DFT results

a single Ag adatom at a B step (with a triangular microfacet) of Ir(111) by RPBE => energy at the lower step edge relative to the terrace -0.332 eV
isolated Ru atom adsorbed at the B-type ledge of Hf(0001) (triangular microfacet geometry) by PBEsol (remark: the adatom is metastable, as it's lower once it enters or rearranges the surface) => energy at the lower step edge relative to the terrace -0.911 eV
isolated In adatom at the A-type step (square microfacet) of Cu(111) by RPBE => energy at the lower step edge relative to the terrace -0.394 eV
a single In adatom at a close-packed step of Pt(100) by RPBE => energy at the lower step edge relative to the terrace -0.147 eV
single Sn adatom at a close-packed step of Ni(100) by r2SCAN+rVV10 => energy at the lower step edge relative to the terrace -0.377 eV
isolated Mg adatom at the A-type step (square microfacet) of Ag(111) by RPBE => energy at the lower step edge relative to the terrace -0.464 eV
single Sn adatom at a close-packed step of Rh(100) by PBEsol => energy at the lower step edge relative to the terrace -0.390 eV